Simulation summary

alpha-Al2O3 (R-3c), Hf on Al's site next to Y on Al's site, charge +1, atom: Y with 9 O at 2.05 to 2.96 Å, part of the defect by PBEsol ΔSCF on r²SCAN geometries (remark: such values missed their lab check, which had only other elements) => Y 3d core-level binding energy shift relative to substitutional Y on the Al site in charge state 0 0.51 eV
C-type O3Y2, substitutional Ni impurity at the Y site, charge +1, on the Y site with 6 O at 2.28 Å, atom: Y with 6 O at 2.22 to 2.33 Å, 4.0 Å from the defect by HSE06 ΔSCF on r²SCAN geometries (remark: such values missed their lab check, which had only other elements) => yttrium 3d core-electron binding energy minus its value at the same site in the defect-free lattice 0.31 eV, Y 3d XPS chemical shift vs. the mean of all yttrium sites in the defect-free crystal 0.28 eV